DFT results

180° ferroelectric domain wall parallel to (010) in the polar orthorhombic (Pca2_1) phase of ZrO2, with the tetragonal pattern reversed and the polar layers in register, which is locally Pbca, at -1% biaxial strain across the polar axis by r2SCAN+rVV10 (remark: not checked against measurements) -> wall energy -41.8 mJ/m², E_b for moving the whole wall by one step via oxygen crossing the cation plane 171.0 mJ/m², change in polarization across the wall, with oxygen crossing the cation plane 130.8 μC/cm², excess length normal to the domain wall -4 pm
the 180° domain wall on (010) in polar orthorhombic (Pca21) Hf0.5Zr0.5O2, with the tetragonal pattern reversed and the polar layers shifted by half a cell, cations ordered in planes that alternate along a by r2SCAN+rVV10 (remark: not checked against measurements) -> wall energy 379.9 mJ/m², barrier for rigid one-step wall motion, O staying in its cation tetrahedron 298.1 mJ/m², critical field for rigid domain-wall motion at 0 K with oxygen remaining in its cation tetrahedron 45 MV/cm, polarisation change across the wall, with oxygen remaining in its cation tetrahedron 108.0 μC/cm², excess length normal to the domain wall 5 pm